Computed values

Formula  Symmetry  Theory  Result
Rb2TeCl4F2  C2/m  r²SCAN + spin-orbit coupling  valence-band spin splitting 0.00 meV; linear spin-splitting coefficient for holes 0.00 eV Å; spin-splitting energy ΔE (CB) 0.00 meV; spin-splitting coefficient α for conduction electrons 0.00 eV Å
Rb2ZrBr4Cl2  I4/mmm, tetragonal  r²SCAN + spin-orbit coupling  valence-band spin splitting 0.00 meV; linear spin-splitting coefficient for holes 0.00 eV Å; spin-splitting energy ΔE (CB) 0.00 meV; spin-splitting coefficient α for conduction electrons 0.00 eV Å
C33H33Fe3MoO3P3  R3  r²SCAN + spin-orbit coupling  valence-band spin splitting 5 meV; spin-splitting energy ΔE (CB) 3 meV
C15H17N3O5  P21, monoclinic  r²SCAN + spin-orbit coupling  valence-band spin splitting 0.00 meV; spin-splitting energy ΔE (CB) 0.00 meV